DFT results

crystal & symmetry & functional & D(EF) with spin-orbit interaction [per eV per atom] \\
\hline
Rb4PuO4 & C2/m, monoclinic & r²SCAN+rVV10 & 0.10 \\